MACE-MPA-0 (machine-learned potential) predicts that Sb substituting for P (8-fold site) in NiZrP2 (P4/nmm) (1 in 16) has a substitutional energy of 1.3 eV.
r2SCAN meta-GGA predicts that selenium substituting for arsenic (SeAs) (next to 4 Ga) in Ga4BAs5 (I-4) (on 1 of 15 sublattice sites) has a substitutional energy of 0.8 eV.
r2SCAN meta-GGA gives MgTaGe(100) (P4/nmm) (11.9-Å-thick slab) a surface energy σ of 1.8 J m⁻².
DFT (PBEsol) predicts that Ta5W (P4/mmm) has a computed band-gap energy of 0.0 eV.